First-principles data

crystal  system  theory  remark  smallest of the three pseudocubic lattice parameters [Å]  length of the middle pseudocubic axis [Å]  longest edge of the pseudocubic cell [Å]
HfO₂:Gd (Pca2₁, 6.25% cation-site substitution, 1.56% of O sites vacant for charge balance)  clamped to the polar phase's (111) plane at -2% biaxial strain, in its own lowest orientation, one quasi-random Hf30Gd2O63 cell  GGA-PBEsol  not checked against measurements  5.013  5.045  5.198
P21/c ZrO₂ co-doped with 6.25% Y on the cation sublattice and 3.12% H on the anion sublattice  stress-free, one quasi-random Zr30Y2O62H2 cell  HSE  not checked against measurements  5.168  5.199  5.338
antipolar orthorhombic (Pbca) ZrO₂ co-doped with 3.12 cat.% Mg and 6.25 cat.% Ta  stress-free, one quasi-random Zr29Ta2MgO64 cell  r²SCAN  not checked against measurements  5.030  5.086  5.254
antipolar orthorhombic (Pbca) HfO₂ co-doped with 6.25 cat.% Al and 6.25 cat.% P  stress-free, one quasi-random Hf28Al2P2O64 cell  r2SCAN+rVV10  not checked against measurements  4.998  5.056  5.152
polar o-ZrO₂ with 12.5% of the cations replaced by Ti  clamped to the polar phase's (111) plane at +2% biaxial strain, in its own lowest orientation, one quasi-random Zr28Ti4O64 cell  GGA-PBEsol  not checked against measurements; the best-oriented polar phase is strongly distorted  5.038  5.069  5.316
polar orthorhombic (Pca21) HfO2 with In on 6.25% of the cation sites and compensating vacancies on 1.56% of the O sites  clamped to the polar phase's (001) plane at -2% biaxial strain, in its own lowest orientation, one quasi-random Hf30In2O63 cell  r2SCAN+rVV10  not checked against measurements  4.928  5.127  5.254
Al,Nb-codoped polar orthorhombic HfO₂ (Pca2₁) with 6.25% Al and 6.25% Nb on the cation sites  clamped to the polar phase's (001) plane at +2% biaxial strain, in its own lowest orientation, one quasi-random Hf28Al2Nb2O64 cell  r2SCAN+rVV10  not checked against measurements  4.933  5.079  5.339
ZrO₂:Lu (Pca2₁, 6.25% cation-site substitution, 1.56% of O sites vacant for charge balance)  clamped to the polar phase's (111) plane at -2% biaxial strain, in its own lowest orientation, one quasi-random Zr30Lu2O63 cell  DFT-LDA  not checked against measurements  4.999  5.026  5.168
antipolar orthorhombic (Pbca) Hf0.5Zr0.5O2 with Ba on 6.25% of the cation sites and compensating vacancies on 3.12% of the O sites  clamped to the polar phase's (001) plane at 0% biaxial strain, in its own lowest orientation, one quasi-random Hf15Zr15Ba2O62 cell  r²SCAN  not checked against measurements  5.051  5.134  5.313